Calculated properties

Within r2SCAN+rVV10, the neutral copper vacancy (V_Cu) in CuZn2GaTe4 [I-42m, #121] is found to have a change in total cell magnetization due to one vacancy of 0.00 μ_B. A neutral Sn vacancy in La2Au6Sn [P-3m1] was studied in DFT-r2SCAN, where its change in total cell magnetization due to one vacancy equals 0.00 μ_B. The neutral barium vacancy (V_Ba) in BaPt3Si [P4mm, #99] was studied in DFT-r2SCAN, where its change in total cell magnetization due to one vacancy equals 0.00 μ_B. Within DFT-r2SCAN, the neutral aluminum vacancy (V_Al) in ZrPdAl [Amm2, #38] is found to have a change in total cell magnetization due to one vacancy of 0.37 μ_B. Within DFT-r2SCAN, the neutral bromine vacancy (V_Br) in Cd2AsBr [I-42d, #122] is found to have a change in total cell magnetization due to one vacancy of 0.00 μ_B. Within DFT-r2SCAN, the neutral silicon vacancy (V_Si) in thorite (thorium(IV) silicate) is found to have a change in total cell magnetization due to one vacancy of 2 μ_B. Within r2SCAN+rVV10, a neutral Sc vacancy in Sc4GeSe3 [I4/mmm] is found to have a change in total cell magnetization due to one vacancy of 0.00 μ_B. Within DFT-r2SCAN, a neutral Mg vacancy in Mg2Rh [I4/mmm] is found to have a change in total cell magnetization due to one vacancy of 0.00 μ_B. Within DFT-r2SCAN, a neutral S vacancy in IrSbS [Pca21] is found to have a change in total cell magnetization due to one vacancy of 0.00 μ_B. Within DFT-r2SCAN, the neutral carbon vacancy (V_C) in HfTa3C4 [Pm-3m, #221] is found to have a change in total cell magnetization due to one vacancy of 0.00 μ_B. A neutral C vacancy in ZrTi5C6 [C2/m] was studied in DFT-r2SCAN, where its change in total cell magnetization due to one vacancy equals 0.00 μ_B. A neutral S vacancy in Li2Pb2S3 [R-3m] was studied in HSE06+D3, where its change in total cell magnetization due to one vacancy equals 0.00 μ_B. The neutral bismuth vacancy (V_Bi) in Bi2MgO5 [Pbca, #61] was studied in DFT-r2SCAN, where its change in total cell magnetization due to one vacancy equals 1 μ_B. The neutral oxygen vacancy (V_O) in orthorhombic perovskite praseodymium indate was studied in DFT-r2SCAN (remark: 4f moments left out), where its change in total cell magnetization due to one vacancy equals 0.00 μ_B. The neutral oxygen vacancy (V_O) in ZnNiSi2O6 [C2/c, #15] was studied in r2SCANh, where its change in total cell magnetization due to one vacancy equals 0.00 μ_B. The neutral sulfur vacancy (V_S) in Cu2MgIn2S5 [Cm, #8] was studied in r2SCAN+rVV10, where its change in total cell magnetization due to one vacancy equals 0.00 μ_B. Within DFT-r2SCAN, the neutral oxygen vacancy (V_O) in SrLa7Cu4Sn4O24 [Pm, #6] is found to have a change in total cell magnetization due to one vacancy of 0.00 μ_B. Within r2SCAN+rVV10, the neutral gallium vacancy (V_Ga) in BaGa2Se4 [Cccm, #66] is found to have a change in total cell magnetization due to one vacancy of 1 μ_B. Within r2SCAN+rVV10, the neutral cadmium vacancy (V_Cd) in hawleyite (cadmium(II) sulfide) is found to have a change in total cell magnetization due to one vacancy of 0.00 μ_B. The neutral oxygen vacancy (V_O) in BiNi2BP2O10 [P21/m, #11] was studied in r2SCAN+U, where its change in total cell magnetization due to one vacancy equals 0.00 μ_B. Within DFT-r2SCAN, the neutral oxygen vacancy (V_O) in W3TeO12 [P1, #1] is found to have a change in total cell magnetization due to one vacancy of 0.00 μ_B. The neutral carbon vacancy (V_C) in TbCoC [P42/mmc, #131] was studied in DFT-r2SCAN (remark: 4f moments left out), where its change in total cell magnetization due to one vacancy equals 0.00 μ_B. Within r2SCAN+rVV10, a neutral Ag vacancy in AgMg2InSe4 [Pmn21] is found to have a change in total cell magnetization due to one vacancy of 0.00 μ_B. Within r2SCAN+rVV10, the neutral selenium vacancy (V_Se) in Tl2Cu2Hf3Se8 [C2/m, #12] is found to have a change in total cell magnetization due to one vacancy of 0.00 μ_B. Within DFT-HSE06, the neutral selenium vacancy (V_Se) in CdBe2Se3 [Fdd2, #43] is found to have a change in total cell magnetization due to one vacancy of 0.00 μ_B. The neutral platinum vacancy (V_Pt) in Ni7Pt5 [P2, #3] was studied in DFT-r2SCAN, where its change in total cell magnetization due to one vacancy equals -0.23 μ_B. Within DFT-r2SCAN, the neutral strontium vacancy (V_Sr) in strontium yttrate [Pnma, #62] (remark: unsure) is found to have a change in total cell magnetization due to one vacancy of 0.00 μ_B. The neutral tin vacancy (V_Sn) in RbSnTe3 [P-1, #2] was studied in r2SCAN+rVV10, where its change in total cell magnetization due to one vacancy equals 0.00 μ_B. Within DFT-r2SCAN, a neutral In vacancy in In3AsSe6 [P-1] is found to have a change in total cell magnetization due to one vacancy of 0.00 μ_B. The neutral iron vacancy (Vac_Fe) in Fe3CrV4O16 [C2, #5] was studied in r2SCAN+U, where its change in total cell magnetization due to one vacancy equals 6 μ_B. Within DFT-r2SCAN, the neutral oxygen vacancy (V_O) in X2-lutetium orthosilicate [C2/c, #15] is found to have a change in total cell magnetization due to one vacancy of 0.00 μ_B. The neutral platinum vacancy (V_Pt) in LiPt7 [Fm-3m, #225] was studied in DFT (LDA), where its change in total cell magnetization due to one vacancy equals 0.00 μ_B.